Computed values

* TiCoNiGa (F4̄3m, No. 216), (110) face, film 4.1 angstroms in thickness: r2SCAN mean density of states in a window of roughly ±0.2 eV centred on EF 0.594 states/eV per atom, spin polarisation near the Fermi level -10.42 %, maximum local spin moment 0.874 Bohr magnetons
* ZrMnFeP₂ (I4̄m2, No. 119), substitutional Sc impurity at the Zr site, 1 out of 5: r2SCAN+SOC ΔE_sub -0.29 eV
* SrPtCuZn (R3m, No. 160), neutral antisite Zn on the Pt sublattice, 32 atoms per supercell: r2SCAN+SOC mean density of states in a window of roughly ±0.4 eV centred on EF 0.370 states/eV per atom
* Co3Si (Pm-3m), neutral Si vacancy, 32-atom cell, Co-rich: r2SCAN E_form 1.63 eV
* AgTeSe4 (P2/c), (110) surface, 4.0 Å film: r2SCAN (remark: doubtful: it includes the strain energy of another functional's geometry) specific surface energy 0.10 J m⁻²
* Y₂GeO₅ (C2/c, No. 15), substitutional As impurity at the Ge site, 1 out of 4: PBEsol net magnetic moment of the simulation cell (spin only) 1 Bohr magnetons, maximum local spin moment 0.220 Bohr magnetons
* wolframite-type MgWO₄ (P2/c, No. 13), substitutional As impurity at the O site (next to 1 W), 1 out of 16: r2SCAN+D3(BJ) (remark: doubtful: differences from other cells or methods may come from unequal k-meshes, smearings or other settings) maximum local spin moment 0.319 Bohr magnetons
* TaMoN (P4/nmm, No. 129), substitutional Li impurity at the Mo site, doped with 25% lithium: N12 mean density of states in a window of roughly ±0.4 eV centred on EF 0.423 states/eV per atom
* Zr₂CuZn₆, (0001)-oriented film, approximately 11 Å thick, indexed in the ordered unit cell, with Ag on the outermost Zn sites: HSE06 work function φ 4.29 eV
* ScIn₅Sb₂Te₄ (P1, No. 1): SevenNet-l3i5 (machine-learned potential) mean atomic volume 29.9 Å³ per atom
* MoInO₄ (P2₁/c, No. 14), substitutional N impurity at the O site (site 1 of 4), 1 out of 32: PBEsol ΔE_sub 2.91 eV
* Ge₂O₃, substitutional Se impurity at the O site in a sheet, 1 out of 18: r2SCAN unit cell dimension a 4.920 Å, thickness between the outermost atoms 4.286 Å, average nearest-neighbor distance at the 3-coordinate dopant site 2.482 Å, relative change in area per atom 2.512 %
* Mg2ZrTi (P4mm), (110) surface, 10.5 Å film: HSE06 (remark: doubtful: it includes the strain energy of another functional's geometry) specific surface energy 1.41 J m⁻²
* Mo₂RhNi (Pmmm, No. 47): r2SCAN mean density of states in a window of roughly ±0.4 eV centred on EF 0.768 states/eV per atom
* Mg₃Cd₂HgS₆ (P3m1, No. 156), substitutional Au impurity at the Hg site, 1 out of 4: r2SCAN unit cell dimension a 4.084 Å, lattice constant c 19.94 Å, average nearest-neighbor distance at the 4-coordinate dopant site 2.503 Å, change in average atomic volume -0.604 %
* CaMgGa₃ (I4̄m2, No. 119), (100) face, film 8.5 angstroms in thickness: PBEsol (remark: doubtful) mean density of states in a window of roughly ±0.2 eV centred on EF 0.404 states/eV per atom
* CdHg4ZnS6 (Cm): HSE06 mean atomic volume 24.8 Å³ per atom
* Cu2Ni3Ge2 (R-3m), (0001) surface, 12.3 Å film: HSE12s (remark: doubtful: it includes the strain energy of another functional's geometry) specific surface energy 1.02 J m⁻²
* MgRhPdZn (F4̄3m, No. 216), substitutional Ca impurity at the Mg site, 1 out of 8: r2SCAN unit cell dimension a 6.140 Å, average nearest-neighbor distance at the 8-coordinate dopant site 2.739 Å, change in average atomic volume 2.004 %
* Sc4Au3Ge (R-3m), neutral Au vacancy (next to 3 Au, 3 Ge and 8 Sc), 32-atom cell: HSE06 mean density of states in a window of roughly ±0.4 eV centred on EF 0.437 states/eV per atom
* Ti₂SbTe₂ (R3̄m, No. 166), atomically thin sheet, 3-layer: r2SCAN+D3(BJ) calculated energy band gap 0.00 eV
* SrInAlGe2 (P3m1): HSE06 (remark: doubtful: it includes the strain energy of another functional's geometry) E_form -0.36 eV/atom
* SiC, substitutional P impurity at the Si site in a sheet, doped with 4.17% phosphorus: PBEsol E_vac − E_CBM 2.94 eV
* VNbO4 (Pmma): PBEsol+DMFT largest persistent d-electron local moment in the paramagnet 1.878 Bohr magnetons, largest equal-time local magnetic moment of any d shell 2.157 Bohr magnetons